Task: estimate the HSE06 hybrid DFT result for Al$_{5}$P$_{2}$Sb$_{2}$As [P1] (remark: doubtful: it includes the strain energy of another functional's geometry).
Answer: energy of mixing ΔE$_{mix}$ (reference states: Al$_{5}$P$_{2}$As$_{3}$ and Al$_{5}$P$_{2}$Sb$_{3}$, both in space group C2) 9.016 meV per atom